{"compound": "Ca3In3Rh2", "space_group": "P-62m", "method": "r2SCAN", "absorptive part of the interband relative permittivity at 3 eV": 8.1, "absorptive part of the interband relative permittivity at 5 eV": 3.6}
{"compound": "BaGa2Pt", "space_group": "Cmcm", "method": "r2SCAN", "absorptive part of the interband relative permittivity at 3 eV": 8.9, "absorptive part of the interband relative permittivity at 5 eV": 5.3}
{"compound": "CoNPtSr2", "space_group": "P4/mmm", "method": "r2SCAN", "absorptive part of the interband relative permittivity at 3 eV": 11, "absorptive part of the interband relative permittivity at 5 eV": 3.7}
{"compound": "Ga4RuY", "space_group": "Pmma", "method": "r2SCAN", "absorptive part of the interband relative permittivity at 0.5 eV": 22, "absorptive part of the interband relative permittivity at 0.75 eV": 19, "absorptive part of the interband relative permittivity at 1 eV": 23, "absorptive part of the interband relative permittivity at 1.25 eV": 25, "absorptive part of the interband relative permittivity at 1.5 eV": 28, "absorptive part of the interband relative permittivity at 2 eV": 21}
{"compound": "Bi6O12V", "space_group": "R-3", "method": "r2SCAN", "absorptive part of the interband relative permittivity at 3 eV": 1.8, "absorptive part of the interband relative permittivity at 5 eV": 6.5}
{"compound": "CaMg2Sn3", "space_group": "Cmmm", "method": "r2SCAN", "absorptive part of the interband relative permittivity at 3 eV": 10, "absorptive part of the interband relative permittivity at 5 eV": 4.6}
{"compound": "Ba4Bi3O12Tl", "space_group": "C2/m", "method": "r2SCAN", "absorptive part of the interband relative permittivity at 0.5 eV": 0.00, "absorptive part of the interband relative permittivity at 0.75 eV": 0.00, "absorptive part of the interband relative permittivity at 1 eV": 3.9, "absorptive part of the interband relative permittivity at 1.25 eV": 13, "absorptive part of the interband relative permittivity at 1.5 eV": 5.8, "absorptive part of the interband relative permittivity at 2 eV": 2.0}
{"compound": "IrHgIn3", "space_group": "Pm-3m", "method": "r2SCAN", "absorptive part of the interband relative permittivity at 3 eV": 18, "absorptive part of the interband relative permittivity at 5 eV": 6.7}
{"compound": "As3Ni2Zr2", "space_group": "C2/m", "method": "r2SCAN", "absorptive part of the interband relative permittivity at 3 eV": 14, "absorptive part of the interband relative permittivity at 5 eV": 11}
{"compound": "AuBr3Tl", "space_group": "Cmc2_1", "method": "r²SCAN+rVV10", "absorptive part of the interband relative permittivity at 0.5 eV": 0.03, "absorptive part of the interband relative permittivity at 0.75 eV": 0.00, "absorptive part of the interband relative permittivity at 1 eV": 0.01, "absorptive part of the interband relative permittivity at 1.25 eV": 0.20, "absorptive part of the interband relative permittivity at 1.5 eV": 0.45, "absorptive part of the interband relative permittivity at 2 eV": 2.0}
{"compound": "Hf3Ti", "space_group": "Imm2", "method": "r2SCAN", "absorptive part of the interband relative permittivity at 0.5 eV": 18, "absorptive part of the interband relative permittivity at 0.75 eV": 42, "absorptive part of the interband relative permittivity at 1 eV": 39, "absorptive part of the interband relative permittivity at 1.25 eV": 30, "absorptive part of the interband relative permittivity at 1.5 eV": 28, "absorptive part of the interband relative permittivity at 2 eV": 28}
{"compound": "CCrMgSc2", "space_group": "P4/mmm", "method": "r2SCAN", "absorptive part of the interband relative permittivity at 0.5 eV": 11, "absorptive part of the interband relative permittivity at 0.75 eV": 27, "absorptive part of the interband relative permittivity at 1 eV": 24, "absorptive part of the interband relative permittivity at 1.25 eV": 23, "absorptive part of the interband relative permittivity at 1.5 eV": 18, "absorptive part of the interband relative permittivity at 2 eV": 18}